DFT results

Crystal	Symmetry	System	Theory	Remark	Result	experiment
cubic Ag₃PO₄	-	under uniaxial strain of +1.6% in the [001] direction, other dimensions fixed	HSE06 hybrid DFT	-	calculated minimum vertical band gap 1.892 eV; optical transition energy (median) 10.53 eV; energy difference ΔE with respect to the unstrained lattice 0.801 meV/atom; longitudinal stress in uniaxial tension (+) or compression (−) 1.535 GPa	-
InGa₄PAs₄	R3m	pressurized to 2 GPa	GW (G0W0 from r2SCAN)	-	calculated minimum vertical band gap 1.213 eV	-
Sc₂Al₂B₃N₇	Imm2	with the lattice vectors of Ga₂Al₂B₃N₇	r2SCAN meta-GGA	-	calculated minimum vertical band gap 1.667 eV	-
ZnGeO3	Cmcm	-	optB88-vdW	doubtful	calculated minimum vertical band gap 1.315 eV	-
C22H24S2	P-1	-	DD-r2SCANH	-	calculated minimum vertical band gap 4.826 eV	-
Cu₄Al₂InBS₈	C2	+1% (001) biaxial strain, out-of-plane dimension fixed	TM	-	calculated minimum vertical band gap 1.398 eV	-
Ba₂Sr₂Se₃Te	I4/mmm	-	B1WC	-	calculated minimum vertical band gap 2.698 eV	-
CaRhO₆Br	P312	with the lattice vectors of SrRhO₆Br	HSE06 hybrid DFT	-	calculated minimum vertical band gap 2.659 eV; hole eff. mass (directional harmonic avg.) 2.899 m0	-
AlBN₂	P3m1	-	LDA (VWN)	-	calculated minimum vertical band gap 5.211 eV	-
antiperovskite Sr₃GeO	Pnma	(001)-plane biaxial strain: -0.75%	HSE06 hybrid DFT	-	calculated minimum vertical band gap 0.838 eV	-
Al₂SSe₂	I4₁md	-3.6% uniaxial deformation along [110]	HSE06 hybrid DFT	-	calculated minimum vertical band gap 3.603 eV; hole eff. mass (directional harmonic avg.) 0.624 m0; energy difference ΔE with respect to the unstrained lattice 1.532 meV/atom; longitudinal stress in uniaxial tension (+) or compression (−) -0.472 GPa	-
Y₂In₄O₉	Cm	(001)-plane biaxial strain: +1%	r2SCAN meta-GGA	-	calculated minimum vertical band gap 2.190 eV	-
Y₂TaNbN₄O₂	Pm	-	HSE06 hybrid DFT	-	calculated minimum vertical band gap 3.548 eV; hole eff. mass (directional harmonic avg.) 0.879 m0	-
Al₅BNP₃As₂	Pm	-	HSE06 hybrid DFT	-	calculated minimum vertical band gap 0.641 eV; hole eff. mass (directional harmonic avg.) 0.381 m0	-
LaFeSe₃	Pnma	ferromagnetic (110) planes stacked antiferromagnetically	r2SCAN meta-GGA	-	calculated minimum vertical band gap 0.384 eV	-
NaCl₃	R-3m	-	GGA-PBEsol	-	calculated minimum vertical band gap 2.451 eV	-
Na₂HgSiSSe₃	Cm	with the lattice vectors of Ag₂HgSiSSe₃	HSE06 hybrid DFT	-	calculated minimum vertical band gap 2.244 eV; optical transition energy (median) 6.651 eV	-
scheelite LuVO₄	-	under uniaxial strain of +3% in the [110] direction, other dimensions fixed	HSE06 hybrid DFT	-	calculated minimum vertical band gap 4.031 eV; optical transition energy (median) 8.267 eV	unstrained LuVO4 (I41/amd): band gap = 3.8 eV (single crystal)
C₁₀H₆Tl₂F₄N₄	C2/m	pressurized to 4 GPa	PBEsol+D3(BJ)	-	calculated minimum vertical band gap 1.695 eV	-
MgSn₂I₆	C2/m	-	HSE06 hybrid DFT	-	calculated minimum vertical band gap 2.891 eV	-
Cs₂TlAlCl₆	Fm-3m	-	DD-PBE0	-	calculated minimum vertical band gap 6.442 eV	-
Ta₂MoO₈	Cmm2	pressurized to 5 GPa	GGA-PBEsol	-	calculated minimum vertical band gap 1.669 eV	-
YF₃	P6₃/mmc	-	PBEsol+U+D3(BJ)-ATM	-	calculated minimum vertical band gap 7.603 eV	-
Ir₂SbAsS₂	P2₁	+6.75% [100]/[010] shear strain	DSH	-	calculated minimum vertical band gap 2.143 eV	-